{"compound": "Ca1 H1 Na1 O4 Si1", "space_group": "P2_1", "method": "r²SCAN", "Na root mean square displacement (1D RMSD) at 298 K [Å]": 0.140, "Ca root mean square displacement (1D RMSD) at 298 K [Å]": 0.082, "H root mean square displacement (1D RMSD) at 298 K [Å]": 0.138, "Si root mean square displacement (1D RMSD) at 298 K [Å]": 0.072, "O root mean square displacement (1D RMSD) at 298 K [Å]": 0.098}